First-principles data

| crystal | symmetry | functional | C_abs/V of a small sphere in water (400–700 nm) [μm²/μm³] | C_abs/V of a small sphere in water (700–1350 nm) [μm²/μm³] |
|---|---|---|---|---|
| HfNiPdZn | I-4m2 | r2SCAN meta-GGA | 13 | 4.2 |